{"compound": "V4MoPt5", "space_group": "P4/mmm, no. 123", "method": "DFT (r2SCAN)", "E_form [eV per atom]": -0.55}
{"compound": "M'-LuTaO4", "space_group": "P2/c, no. 13", "method": "DFT (PBEsol)", "E_form [eV per atom]": -3.32}
{"compound": "Y4InGa3Al8", "space_group": "I4/mmm, no. 139", "method": "DFT (LDA)", "remark": "doubtful: it includes the strain energy of another functional's geometry", "E_form [eV per atom]": -0.49}
{"compound": "Li2AgAsSe4", "space_group": "I-42m, no. 121", "method": "DFT (PBEsol)", "E_form [eV per atom]": -0.46}
{"compound": "Sc3ZnAl3Si2", "space_group": "P-62m, no. 189", "method": "hybrid DFT (HSE06)", "remark": "doubtful: it includes the strain energy of another functional's geometry", "E_form [eV per atom]": -0.60}
{"compound": "MnPt4Co3Ni", "space_group": "Imm2, no. 44", "method": "DFT (PBEsol)", "E_form [eV per atom]": -0.09}
{"compound": "Ti4CrN5", "space_group": "R-3m", "method": "hybrid DFT (HSE06)", "E_form [eV per atom]": -1.61}
{"compound": "TaSn3SSe7", "space_group": "Pm, no. 6", "system": "2D form, 1-layer", "method": "HSE06+D3(BJ)", "remark": "doubtful: it includes the strain energy of another functional's geometry", "E_form [eV per atom]": -0.40}
{"compound": "Ti3Si5C8", "space_group": "R3m, no. 160", "method": "DFT (LDA)", "remark": "doubtful: it includes the strain energy of another functional's geometry", "E_form [eV per atom]": -0.14}
{"compound": "CuCo2Sn2", "space_group": "Pmma", "method": "hybrid DFT (HSE06)", "remark": "doubtful", "E_form [eV per atom]": -0.03}
{"compound": "Fe6AlSi5", "space_group": "Immm, no. 71", "method": "DFT (LDA)", "remark": "doubtful: it includes the strain energy of another functional's geometry", "E_form [eV per atom]": -0.67}
{"compound": "Hf2ZrNi4Si4", "space_group": "Immm", "method": "vdW-DF2", "E_form [eV per atom]": -0.63}
{"compound": "ScIn2AlN4", "space_group": "I-4, no. 82", "method": "r²SCAN+D3(BJ)", "E_form [eV per atom]": -0.93}
{"compound": "PtSbAs", "space_group": "P21/c", "method": "DFT (PBEsol)", "E_form [eV per atom]": -0.47}
{"compound": "HfZrGa2", "space_group": "I41md", "method": "TM", "remark": "doubtful: it includes the strain energy of another functional's geometry", "E_form [eV per atom]": -0.68}
{"compound": "Sr2La2MgIn3", "space_group": "R3m", "method": "vdW-DF-C09", "remark": "doubtful: it includes the strain energy of another functional's geometry", "E_form [eV per atom]": -0.41}
{"compound": "BiNbO4", "space_group": "Cmc2_1, no. 36", "method": "hybrid DFT (HSE06)", "E_form [eV per atom]": -2.12}
{"compound": "Ag4Tl4S6TeSe", "space_group": "P1, no. 1", "method": "DFT (PBEsol)", "E_form [eV per atom]": -0.13}
{"compound": "TiNi5Cu2", "space_group": "I4/mmm, no. 139", "method": "DFT (LDA)", "remark": "doubtful: it includes the strain energy of another functional's geometry", "E_form [eV per atom]": -0.23}
{"compound": "HfZr3VN5", "space_group": "I4mm, no. 107", "method": "DFT (r2SCAN)", "remark": "not the ground state", "E_form [eV per atom]": -1.78}
{"compound": "AgCuGeSe3", "space_group": "Cc, no. 9", "method": "PET-MAD-S 1.6 (machine-learned potential)", "E_form [eV per atom]": -0.25}
{"compound": "Ti5NbC2As2", "space_group": "Amm2, no. 38", "method": "DFT (PBEsol)", "E_form [eV per atom]": -0.95}
{"compound": "TiTa2Se4", "space_group": "C2/m", "method": "BEEF-vdW", "remark": "doubtful: it includes the strain energy of another functional's geometry", "E_form [eV per atom]": -0.81}
{"compound": "ScHfRhCo", "space_group": "F-43m, no. 216", "method": "hybrid DFT (HSE06)", "remark": "doubtful: it includes the strain energy of another functional's geometry", "E_form [eV per atom]": -0.86}
{"compound": "breyite (CaSiO3)", "method": "DFT (LDA)", "remark": "doubtful: it includes the strain energy of another functional's geometry", "E_form [eV per atom]": -3.41, "experiment": "formation enthalpy -378.6 kcal/mol (β (wollastonite), 298 K)"}
{"compound": "Y6Rh2AlIn5Ge4", "space_group": "Amm2, no. 38", "method": "PET-OMAD-S (machine-learned potential)", "E_form [eV per atom]": -0.80}
{"compound": "SiSbTe3", "space_group": "R-3, no. 148", "system": "2D form, 1-layer", "method": "DFT (LDA)", "remark": "doubtful: it includes the strain energy of another functional's geometry", "E_form [eV per atom]": -0.02}
{"compound": "KBr3", "space_group": "R-3m", "method": "PBEsol+D3(BJ)", "E_form [eV per atom]": -1.27}
{"compound": "Ti4Mn4Co4Sn3Ge", "space_group": "P-43m, no. 215", "method": "DFT (PBEsol)", "E_form [eV per atom]": -0.34}
{"compound": "BaSr2RhO5", "space_group": "Immm, no. 71", "method": "optPBE-vdW", "remark": "doubtful: it includes the strain energy of another functional's geometry", "E_form [eV per atom]": -2.40}
{"compound": "Rb2PdBr4Cl2", "space_group": "I4/mmm, no. 139", "method": "DFT (r2SCAN)", "E_form [eV per atom]": -1.32}
{"compound": "GeSbTe3", "space_group": "R3m, no. 160", "system": "2D form, 1-layer", "method": "PET-MAD-S 1.6 (machine-learned potential)", "remark": "doubtful: it includes the strain energy of another functional's geometry", "E_form [eV per atom]": -0.05}